First-principles data

Compound & System & Method & Remark & Isotropic ⁵⁷Fe hyperfine coupling a [MHz] & Axial ⁵⁷Fe hyperfine coupling b (A∥ = a + 2b) [MHz] \\
\hline
wurtzite gallium mononitride & complex of Fe incorporated on the Ga sublattice and Cd incorporated on the Ga sublattice, charge 0, spin 2, about C1 symmetry, nucleus: Fe with 4 N at 1.85 to 1.96 Å, part of the defect and with the most spin & DD-PBE0 on HSE06 geometries & transition-metal guests' couplings missed their lab check; the orbital term is left out, and may be large & -14.0 & 2.12 \\
monoclinic gallium sesquioxide & complex of Fe incorporated on the Ga sublattice and Ca incorporated on the Ga sublattice, charge +1, spin 3/2, on the Ga site with 6 O at a mean 2.00 Å and the Ga site with 6 O at a mean 2.00 Å, about C1 symmetry, nucleus: Fe with 6 O at 1.74 to 1.96 Å, part of the defect and with the most spin & DD-PBE0 on HSE06 geometries & transition-metal guests' couplings missed their lab check; the ground state is unsure; the orbital term is left out, and may be large & -14.8 & -0.71 \\